At the WC level, Mg3ZnS4 in C2/m (-1.2% biaxial strain in the (010) plane) shows a computed energy band gap of 1.68 eV.
At the rSCAN level, a sheet of NiSnO2Cl2 (uniaxial ε = +0.75% along the shortest lattice translation) (remark: doubtful) shows an electron affinity χ of 4.22 eV.